hydroxylated m-HfO2(-111) (2.3 terminal OH/nm², 2.3 bridging OH/nm²), reaction MoCl5 → MoCl4* + Cl*, A = 1.31 nm², P = 10 Pa by transition-state theory on HSE06-D3(BJ)//r2SCAN+rVV10 (remark: r2SCAN+rVV10 missed its lab check on sticking probabilities; a higher saddle may lie on the way; an unconfirmed saddle; from a constrained structure, not a true saddle; includes a rearrangement of the surface; other bonds change too; the saddle covers only part of the step; the saddle may be that of another motion) => Arrhenius activation energy of the surface reaction starting from the adsorbed state at 250 °C 0.26 eV, log10 of the rate constant from the adsorbed state in s⁻¹ at 250 °C 10.1, log10 of the forward rate per site in s⁻¹ at 250 °C, ignoring the reverse reaction 4.1